Calculated properties

According to TPSS, BeZnS2 (P-4m2) (remark: doubtful: it includes the strain energy of another functional's geometry) has a ΔH_mix relative to BeS (F-43m) and ZnS (F-43m) of 33.14 meV atom⁻¹.